Calculated properties

We ran rev-vdW-DF2 on Mo((CH3)3CN)2(N(CH3)2)2 adsorbed on Mo(110) precovered with 4.6 O per nm² (1.75 nm² cell) (remark: this method missed its lab check on clean surfaces) and found that its adsorption energy E_ads (negative = bound) is -4.09 eV and its ΔΔE_ads vs. clean surface (positive = weaker binding) is 0.59 eV.
When MoCl5 adsorbed on a full inhibitor layer of trimethoxy(propyl)silane (bound by Si(nPr)(OMe)3 + H* → SiC5H13O2* + CH4O; 2.8 per nm²) on non-crystalline SiO2 with 4.1 surface OH groups per square nanometer (surface cell area 1.45 nm², p = 10 Pa) is calculated with transition-state theory on HSE06-D3(BJ)//r²SCAN+rVV10 (remark: not checked against measurements; one patch of a glass that a learned potential made; the slab has a lower form; with estimated vibrations), the base-10 logarithm of the equilibrium fractional coverage of the intact adsorbate at 400 °C, without reactions is -8.9.
When an O atom (neighbours Ga at 1.87 Å (which has 4 O), Zn at 2.07 Å (2 O), In at 2.16 Å (5 O), Zn at 2.17 Å (4 O); 3.56 Å from the defect) at an O vacancy holding one H (charge -1; as H on metal; the missing O was bonded to 1 Ga and 2 Zn; nearest metals Zn at 1.9 Å, Ga at 2.0 Å, Zn at 2.1 Å, Ga at 2.6 Å and Zn at 2.9 Å) in glassy InGaZnO4 is calculated with r2SCAN meta-GGA (remark: such values missed their lab check; a learned potential made the glass; metals trap two of the electrons, and in HSE06 such forms are almost never as stable as charge +1; includes a lasting rearrangement of the glass), the ¹⁷O C_Q is 3.28 MHz and the electric field gradient asymmetry parameter is 0.49.
We ran PBEsol + Boltzmann transport with a constant mean free path on BaBi3 (No. 221) (r2SCAN-optimized geometry) (remark: the same calculation in r2SCAN missed its lab check; without dispersion, so weakly bound layers or chains may lie too far apart; the lattice has imaginary phonons at 295 K in one or more functionals) and found that its effective carrier density derived from the magnitude of the averaged Hall coefficient at 295 K is 4.08 ×10²² cm⁻³ and its Hall mobility per nm of mean free path at 295 K is 1.12 cm²/(V s).
When ruthenium (No. 194) (tensile axis [0001], superimposed isotropic tension held at 2 GPa, remaining stresses relaxed, with the hydrostatically expanded crystal as the stress and strain reference) is calculated with RPBE (remark: not checked against measurements; in r2SCAN an instability sets in before the peak), the ideal strength in tension (first peak of the true stress vs. strain curve) is 45.3 GPa and the ε_eng at peak tensile stress is 17.5 %.
We ran scalar-relativistic CCSD(T) on an isolated neutral H–P atom pair (lowest-energy state found, with respect to the isolated atoms) (remark: not checked against measurements) and found that its interatomic potential at 0.05 Å is 3137.3 eV, its interatomic potential at 0.07 Å is 2019.8 eV, its interatomic potential at 0.1 Å is 1217.5 eV, its interatomic potential at 0.125 Å is 861.5 eV, its interatomic potential at 0.15 Å is 636.9 eV and its interatomic potential at 0.2 Å is 382.3 eV.
We ran r²SCAN+rVV10 on tBuCOOH adsorbed on hydroxylated monoclinic HfO2(-111), with 2.3 terminal OH and 2.3 bridging OH per nm² (coverage 0.76 per nm², reacted: split into C5H9O2 (on Hf) and H (on O), 1 O-H bond opened) (remark: not checked against measurements; other products may be lower) and found that its energy of reactive adsorption from the gas phase, negative for exothermic adsorption is -2.67 eV.
We ran HSE06 on r²SCAN geometries on an O atom (bonded to 2 Ga and 1 Zn; 3.48 Å from the defect) at interstitial H (charge -1; as a hydroxyl; nearest metals Ga at 2.4 Å, Zn at 2.5 Å, Zn at 2.5 Å, Ga at 2.8 Å and In at 3.0 Å) in amorphous phase of In-Ga-Zn-O with 1:4:1 cation stoichiometry (remark: such values missed their lab check; a learned potential made the glass; it may ionize in a larger cell; metals trap two of the electrons, and in HSE06 such forms are almost never as stable as charge +1) and found that its ¹⁷O C_Q is 5.20 MHz.
When MoCl5 adsorbed on a full inhibitor layer of butanethiol (bound by BuSH + OH* → C4H9S* + H2O; 3.0 per nm²) on hydroxylated m-ZrO2(-111) surface (4.5 bridging OH/nm²) (surface cell area 1.33 nm², p = 10 Pa) is calculated with transition-state theory on r²SCAN+rVV10 (remark: not checked against measurements; with estimated vibrations), the base-10 logarithm of the equilibrium fractional coverage of the intact adsorbate at 400 °C, without reactions is 0.0.
When dicarbonyl(methylcyclopentadienyl)(nitrosyl)molybdenum adsorbed on a full inhibitor layer of acetic acid (bound by AcOH + OH* → C2H3O2* + H2O; 5.4 per nm²) on non-crystalline Al2O3 with 7.2 surface OH groups per square nanometer (A = 1.11 nm² per cell) is calculated with optB88-vdW//r²SCAN+rVV10 (remark: not checked against measurements; one patch of a glass that a learned potential made; the reference layer relaxed to a lower form; the slab has a lower form), the ΔE_ads for the molecularly adsorbed state (negative = stable) is -0.83 eV.
We ran LAK on r²SCAN geometries on a Ga atom (bonded to 5 O at 1.85 to 1.97 Å) in amorphous Ga-Zn oxide (Ga:Zn = 1:1) (defect-free, quenched sample 2) (remark: such values missed their lab check; a learned potential made the glass) and found that its gallium-71 quadrupolar coupling C_Q is 23.4 MHz.
We ran ωB97M-V//PBE0-D3(BJ) on the gas-phase reaction AsH2(OH) → AsH2 + OH (remark: not checked against measurements) and found that its bond strength as the dissociation enthalpy at T = 298 K is 319.3 kJ mol⁻¹, its free energy change ΔG for the reaction at 298 K, 1 bar is 276 kJ mol⁻¹, its free energy change ΔG for the reaction at 500 K, 1 bar is 246 kJ mol⁻¹ and its free energy change ΔG for the reaction at 700 K, 1 bar is 216 kJ mol⁻¹.